At the HSE06, with r2SCAN's spin-orbit correction level, thorite (ThSiO4) shows a computed photodiode E_g of 6.93 eV. At the G0W0 from r2SCAN level, Y5SbTe4 in I4/mmm shows a hot-electron lifetime at 2 eV (G0W0) of 3.8 fs, a hot-electron inelastic mean free path at 2 eV calculated with G0W0 of 1.32 nm, a hot-electron inelastic mean free path at 5 eV calculated with G0W0 of 0.6 nm, a τ_h at 2 eV (G₀W₀) of 11.7 fs and a hot-hole inelastic mean free path λ_h at 2 eV from one-shot GW of 5.8 nm. At the r2SCAN+rVV10 level, RuTa8 in I4/mmm shows a ρ of 16.53 g/cc, a decomposition energy (negative if stable) of 7 meV atom⁻¹, an energy of cohesion of 8.31 eV atom⁻¹ and a DOS at E_F of 0.92 per eV per atom. According to Boltzmann equation in r2SCAN, hexagonal InDyO3 has a fraction of the phonon thermal conductivity carried by interband tunneling at 300 K (r2SCAN BTE) of 4.30 %, a κ_L,max/κ_L,min at 300 K (r2SCAN, BTE) of 1.16, a lowest directional κ_L at 300 K (r2SCAN) of 11.62 W m-1 K-1, a mean phonon Γ/ω at 300 K (r2SCAN BTE) of 1.81 % and a κ_l,avg (300 K, phonon BTE, r2SCAN) of 12.24 W m-1 K-1.